insoluble anhydrite (calcium sulphate) was studied in HSE03, where its calculated maximum bandgap in the neighbourhood of the Fermi energy equals 7.795 eV and its calculated energy separation between the highest filled and lowest empty states equals 7.795 eV.

Within DFT (PBEsol), Zn5Cd2CaO8 (space group #156) is found to have a calculated energy separation between the highest filled and lowest empty states of 0.073 eV.

an Ag2Sc(001) slab (space group #139) (4.5 Å thick layer) was studied in DFT (PBE), where its surface energy γ equals 1.08 J m⁻².

Mg substituting for Ag (next to 12 Ag) in LiAg7 (space group Fm-3m) (1 in 28) was studied in MACE-MPA-0 (machine-learned potential), where its substitution energy E_sub equals -0.70 eV.

The (11-20) surface of CuPt-ordered Ga2PAs (space group R3m) (5.9 Å film) was studied in DFT (PBE), where its VBM depth below vacuum equals 5.24 eV.

A nanosheet of Sn2AsBr (space group #31) (1 ML) was studied in DFT (LDA), where its VBM depth below vacuum equals 5.16 eV.

The (11-20) surface of wurtzite AlN (space group P63mc) (4.7 Å film) was studied in HSE06@PBE, where its electron affinity χ equals 3.02 eV. Experimentally, AlN (wurtzite, P63mc) has an electron affinity of 1.9 eV (298 K).

ScGeBiTe4 (space group #160) was studied in r2SCAN+rVV10, where its V/N equals 30.7 A^3/atom.

Within DFT (PBEsol), bismuth on the lead site in Pb2SSe (space group #166) (biaxial ε_∥ = +1.5% in (0001) ({111} in cubic indices), 1/14 substitution) (remark: doubtful) is found to have a lattice parameter c of 20.48 Å and a per-atom volume change ΔV/V_0 of -0.456 %.

Within hybrid DFT (HSE06), a nanosheet of SnHf3Se2S6 is found to have a calculated maximum bandgap in the neighbourhood of the Fermi energy of 0.817 eV and a calculated energy separation between the highest filled and lowest empty states of 0.817 eV.

Within DFT (PBEsol), a Ru2HfSc(110) slab (space group #123) (6.8 Å thick layer) (remark: doubtful: it includes the strain energy of another functional's geometry) is found to have a surface energy γ of 2.52 J m⁻².

a Mo3W(100) slab (space group #12) (4.4 Å thick layer) was studied in rev-vdW-DF2 (remark: doubtful: it includes the strain energy of another functional's geometry), where its surface energy γ equals 3.16 J m⁻².